{"formula": "Al₂Se₂S", "sg": "C2/m, monoclinic", "xc": "r²SCAN+rVV10", "phonon cut-off frequency ν_max [cm^-1]": 489, "frequency of the uppermost LO branch as q → 0 [cm^-1]": 489, "arithmetic mean of the phonon frequencies [cm^-1]": 224, "Debye characteristic temperature from the first moment of the phonon spectrum [K]": 430, "maximum phonon gap [cm^-1]": 7, "zero-point vibrational energy [meV/atom]": 41.7}
{"formula": "strontium zincate", "sg": "Pnma, orthorhombic", "xc": "r²SCAN", "phonon cut-off frequency ν_max [cm^-1]": 655, "frequency of the uppermost LO branch as q → 0 [cm^-1]": 655, "arithmetic mean of the phonon frequencies [cm^-1]": 269, "Debye characteristic temperature from the first moment of the phonon spectrum [K]": 517, "maximum phonon gap [cm^-1]": 0, "zero-point vibrational energy [meV/atom]": 50.1}
{"formula": "silver titanium phosphate", "sg": "R3̄c, rhombohedral", "xc": "r²SCAN", "phonon cut-off frequency ν_max [cm^-1]": 1242, "frequency of the uppermost LO branch as q → 0 [cm^-1]": 1242, "arithmetic mean of the phonon frequencies [cm^-1]": 478, "Debye characteristic temperature from the first moment of the phonon spectrum [K]": 917, "maximum phonon gap [cm^-1]": 308, "zero-point vibrational energy [meV/atom]": 88.9}
{"formula": "Cs2NaC6N9", "sg": "P63/m", "xc": "r²SCAN", "phonon cut-off frequency ν_max [cm^-1]": 2314, "frequency of the uppermost LO branch as q → 0 [cm^-1]": 2314, "arithmetic mean of the phonon frequencies [cm^-1]": 572, "Debye characteristic temperature from the first moment of the phonon spectrum [K]": 1098, "maximum phonon gap [cm^-1]": 794, "zero-point vibrational energy [meV/atom]": 106.5}
{"formula": "Sn₂Zn₂SbAs₃", "sg": "C2, monoclinic", "xc": "r²SCAN+rVV10", "remark": "may be too low, without LO-TO splitting", "phonon cut-off frequency ν_max [cm^-1]": 238}
{"formula": "Mn₂Na₁₄O₉", "sg": "P3̄, trigonal", "xc": "r²SCAN+U", "phonon cut-off frequency ν_max [cm^-1]": 503, "arithmetic mean of the phonon frequencies [cm^-1]": 252, "Debye characteristic temperature from the first moment of the phonon spectrum [K]": 484, "maximum phonon gap [cm^-1]": 26, "zero-point vibrational energy [meV/atom]": 46.9, "constant-volume specific heat capacity at 298 K [J g⁻¹ K⁻¹]": 0.946}
{"formula": "C₁₄H₁₄CdN₄S₂", "sg": "P2₁/c, monoclinic", "xc": "r²SCAN+rVV10", "phonon cut-off frequency ν_max [cm^-1]": 3186, "arithmetic mean of the phonon frequencies [cm^-1]": 1073, "Debye characteristic temperature from the first moment of the phonon spectrum [K]": 2059, "maximum phonon gap [cm^-1]": 876, "zero-point vibrational energy [meV/atom]": 199.6, "constant-volume specific heat capacity at 298 K [J g⁻¹ K⁻¹]": 0.874}
{"formula": "Nd2CuO4-type PdLa₂O₄", "xc": "r²SCAN", "remark": "has imaginary modes; may be too low, without LO-TO splitting", "phonon cut-off frequency ν_max [cm^-1]": 643}
{"formula": "Mo₂Zr Laves phase", "xc": "r²SCAN", "phonon cut-off frequency ν_max [cm^-1]": 320, "arithmetic mean of the phonon frequencies [cm^-1]": 177, "Debye characteristic temperature from the first moment of the phonon spectrum [K]": 340, "maximum phonon gap [cm^-1]": 0, "zero-point vibrational energy [meV/atom]": 32.9, "constant-volume specific heat capacity at 298 K [J g⁻¹ K⁻¹]": 0.248}
{"formula": "InBS₂", "sg": "R3̄m, rhombohedral", "xc": "r²SCAN", "phonon cut-off frequency ν_max [cm^-1]": 752, "frequency of the uppermost LO branch as q → 0 [cm^-1]": 752, "arithmetic mean of the phonon frequencies [cm^-1]": 297, "Debye characteristic temperature from the first moment of the phonon spectrum [K]": 570, "maximum phonon gap [cm^-1]": 133, "zero-point vibrational energy [meV/atom]": 55.3}
{"formula": "magnesium antimonate", "sg": "P4₂/mnm, tetragonal", "xc": "r²SCAN", "phonon cut-off frequency ν_max [cm^-1]": 801, "arithmetic mean of the phonon frequencies [cm^-1]": 416, "Debye characteristic temperature from the first moment of the phonon spectrum [K]": 798, "maximum phonon gap [cm^-1]": 30, "zero-point vibrational energy [meV/atom]": 77.4, "constant-volume specific heat capacity at 298 K [J g⁻¹ K⁻¹]": 0.438}
{"formula": "Mg₂GaO₅B", "sg": "Pbam, orthorhombic", "xc": "r²SCAN", "phonon cut-off frequency ν_max [cm^-1]": 1403, "frequency of the uppermost LO branch as q → 0 [cm^-1]": 1403, "arithmetic mean of the phonon frequencies [cm^-1]": 486, "Debye characteristic temperature from the first moment of the phonon spectrum [K]": 933, "maximum phonon gap [cm^-1]": 236, "zero-point vibrational energy [meV/atom]": 90.5}
{"formula": "α-spodumene (AlLiSi₂O₆)", "xc": "r²SCAN", "phonon cut-off frequency ν_max [cm^-1]": 1213, "frequency of the uppermost LO branch as q → 0 [cm^-1]": 1213, "arithmetic mean of the phonon frequencies [cm^-1]": 513, "Debye characteristic temperature from the first moment of the phonon spectrum [K]": 983, "maximum phonon gap [cm^-1]": 54, "zero-point vibrational energy [meV/atom]": 95.3}
{"formula": "Sn₄Ni₃", "sg": "C2/m, monoclinic", "xc": "r²SCAN", "phonon cut-off frequency ν_max [cm^-1]": 244, "arithmetic mean of the phonon frequencies [cm^-1]": 143, "Debye characteristic temperature from the first moment of the phonon spectrum [K]": 274, "maximum phonon gap [cm^-1]": 14, "zero-point vibrational energy [meV/atom]": 26.6, "constant-volume specific heat capacity at 298 K [J g⁻¹ K⁻¹]": 0.257}
{"formula": "Y₂CuS₂O₁₄Te₂", "sg": "P1̄, triclinic", "xc": "r²SCAN", "phonon cut-off frequency ν_max [cm^-1]": 1247, "frequency of the uppermost LO branch as q → 0 [cm^-1]": 1247, "arithmetic mean of the phonon frequencies [cm^-1]": 427, "Debye characteristic temperature from the first moment of the phonon spectrum [K]": 819, "maximum phonon gap [cm^-1]": 218, "zero-point vibrational energy [meV/atom]": 79.4}
{"formula": "Sn₃PbTe₄", "sg": "Cmmm, orthorhombic", "xc": "r²SCAN+rVV10", "remark": "has imaginary modes; may be too low, without LO-TO splitting", "phonon cut-off frequency ν_max [cm^-1]": 140}
{"formula": "CdGeAsP", "sg": "I2₁2₁2₁, orthorhombic", "xc": "r²SCAN", "phonon cut-off frequency ν_max [cm^-1]": 367, "frequency of the uppermost LO branch as q → 0 [cm^-1]": 367, "arithmetic mean of the phonon frequencies [cm^-1]": 188, "Debye characteristic temperature from the first moment of the phonon spectrum [K]": 361, "maximum phonon gap [cm^-1]": 27, "zero-point vibrational energy [meV/atom]": 35.0}
{"formula": "Hg2CdZnS4", "sg": "I-42m", "xc": "r²SCAN", "phonon cut-off frequency ν_max [cm^-1]": 308, "frequency of the uppermost LO branch as q → 0 [cm^-1]": 302, "arithmetic mean of the phonon frequencies [cm^-1]": 168, "Debye characteristic temperature from the first moment of the phonon spectrum [K]": 323, "maximum phonon gap [cm^-1]": 59, "zero-point vibrational energy [meV/atom]": 31.3}
{"formula": "ThCl4", "sg": "I41/a", "xc": "r²SCAN+rVV10", "phonon cut-off frequency ν_max [cm^-1]": 299, "arithmetic mean of the phonon frequencies [cm^-1]": 163, "Debye characteristic temperature from the first moment of the phonon spectrum [K]": 313, "maximum phonon gap [cm^-1]": 8, "zero-point vibrational energy [meV/atom]": 30.4, "constant-volume specific heat capacity at 298 K [J g⁻¹ K⁻¹]": 0.314}
{"formula": "IrDySi", "sg": "Pnma, orthorhombic", "xc": "r²SCAN", "phonon cut-off frequency ν_max [cm^-1]": 370, "arithmetic mean of the phonon frequencies [cm^-1]": 177, "Debye characteristic temperature from the first moment of the phonon spectrum [K]": 340, "maximum phonon gap [cm^-1]": 103, "zero-point vibrational energy [meV/atom]": 33.0, "constant-volume specific heat capacity at 298 K [J g⁻¹ K⁻¹]": 0.181}
{"formula": "Zr2MoO6", "sg": "P-1", "xc": "r²SCAN+U", "phonon cut-off frequency ν_max [cm^-1]": 779, "arithmetic mean of the phonon frequencies [cm^-1]": 377, "Debye characteristic temperature from the first moment of the phonon spectrum [K]": 724, "maximum phonon gap [cm^-1]": 13, "zero-point vibrational energy [meV/atom]": 70.2, "constant-volume specific heat capacity at 298 K [J g⁻¹ K⁻¹]": 0.450}
{"formula": "caesium hypophosphite", "sg": "Pnma, orthorhombic", "xc": "r²SCAN", "phonon cut-off frequency ν_max [cm^-1]": 2334, "frequency of the uppermost LO branch as q → 0 [cm^-1]": 2334, "arithmetic mean of the phonon frequencies [cm^-1]": 670, "Debye characteristic temperature from the first moment of the phonon spectrum [K]": 1285, "maximum phonon gap [cm^-1]": 1025, "zero-point vibrational energy [meV/atom]": 124.6}
{"formula": "Li2O2", "sg": "P-62m", "xc": "r²SCAN", "phonon cut-off frequency ν_max [cm^-1]": 895, "arithmetic mean of the phonon frequencies [cm^-1]": 400, "Debye characteristic temperature from the first moment of the phonon spectrum [K]": 767, "maximum phonon gap [cm^-1]": 174, "zero-point vibrational energy [meV/atom]": 74.4, "constant-volume specific heat capacity at 298 K [J g⁻¹ K⁻¹]": 1.60}
{"formula": "γ′-tetrairon mononitride", "sg": "Pm3̄m, cubic", "xc": "r²SCAN", "phonon cut-off frequency ν_max [cm^-1]": 708, "arithmetic mean of the phonon frequencies [cm^-1]": 281, "Debye characteristic temperature from the first moment of the phonon spectrum [K]": 539, "maximum phonon gap [cm^-1]": 180, "zero-point vibrational energy [meV/atom]": 52.3, "constant-volume specific heat capacity at 298 K [J g⁻¹ K⁻¹]": 0.438}